With rev-vdW-DF2, we obtain for TaSi5C3Ge3 [P3m1] an energy of formation of 0.2 eV/atom.

With LDA, we obtain for intermetallic WMo [Cmmm] (remark: doubtful: it includes the strain energy of another functional's geometry) an energy of formation of 0.0 eV/atom.

Calculations on HgPbSeTe [Pmm2] with RPBE+D3 (remark: doubtful: it includes the strain energy of another functional's geometry) yield an energy of formation of -0.1 eV/atom.

With r2SCAN, we obtain for WGeSi [Cm] (remark: doubtful: it includes the strain energy of another functional's geometry) an energy of formation of -0.1 eV/atom.

Calculations on Sn$_6$SSe$_2$Te$_3$ [C2] with LAK (remark: doubtful: it includes the strain energy of another functional's geometry) yield an energy of formation of -0.2 eV/atom.

Calculations on zinc-blende CdTe [F-43m] with PBE+D3(BJ) (remark: doubtful: it includes the strain energy of another functional's geometry) yield an energy of formation of -0.3 eV/atom. As measured, it has a formation enthalpy of -24.3 kcal/mol, or -0.5269 eV/atom (298 K).

Calculations on Ga2AsBr [P-6m2] with rev-vdW-DF2 yield an energy of formation of -0.2 eV/atom.

Calculations on PbSiAs$_2$ [R3m] with rev-vdW-DF2 yield an energy of formation of 0.1 eV/atom.